Calculated properties

crystal  functional  result
GaP/Al0.1875Ga0.8125P0.875Sb0.125 on GaP(001)  HSE06 with spin–orbit coupling  conduction band discontinuity ΔEc (positive if higher in Al0.1875Ga0.8125P0.875Sb0.125) -0.192 eV; valence band discontinuity ΔEv (positive if higher in GaP) -0.376 eV; calculated band gap Eg of GaP 2.218 eV; calculated band gap Eg of Al0.1875Ga0.8125P0.875Sb0.125 1.650 eV
Al0.125Ga0.875N/Al0.875Ga0.125N on AlN(0001)  HSE06 with spin–orbit coupling  conduction band discontinuity ΔEc (positive if higher in Al0.875Ga0.125N) 1.015 eV; calculated band gap Eg of Al0.125Ga0.875N 3.584 eV; calculated band gap Eg of Al0.875Ga0.125N 5.327 eV